Computed values

CrAsSe [Pca21], neutral Cr-on-Se antisite, 24-atom cell | GGA-PBEsol (remark: doubtful) | net spin moment of the cell: 20.01 μB | largest spin moment on one atom: 3.115 μB
ZrTa2NbN4 [No. 99] | HSEsol | density of states within about 0.4 eV of the Fermi level: 0.303 states/eV per atom
Pb5S3SeTe [No. 44] | DFT-LDA (remark: doubtful: it includes the strain energy of another functional's geometry) | formation energy: -0.49 eV per atom
ordered CoAs0.25Sb0.75 [No. 25] | GGA-PBEsol | density of states within about 0.4 eV of the Fermi level: 0.706 states/eV per atom